First-principles data

GeTe, isolated sheet | revPBE | EA 3.3 eV